First-principles data

According to r2SCAN meta-GGA, Li2VO2 in P-3m1 has a formation energy of -2.1 eV/atom.

At the r2SCAN meta-GGA level, Li2Be3S4 (lithium beryllium sulfide) in No. 115 shows a formation energy of -1.2 eV/atom.

According to r²SCAN+rVV10, matlockite-type barium fluoride iodide has a formation energy of -3.2 eV/atom.

At the DFT (PBE) level, lanthanum metal in No. 191 shows a formation energy of 0.0 eV/atom.

According to r2SCAN meta-GGA, CaPtH6 (calcium platinum hydride) in No. 166 has a formation energy of -0.5 eV/atom.

According to r²SCAN+rVV10, Rb2PtBr4 in P4/mmm has a formation energy of -1.3 eV/atom.

At the r2SCAN meta-GGA level, Ca2Sb2O7 in Fd-3m shows a formation energy of -2.3 eV/atom.

At the DFT (PBE) level, intermetallic Gd3Sc3Pd2Ag in No. 189 shows a formation energy of -0.5 eV/atom.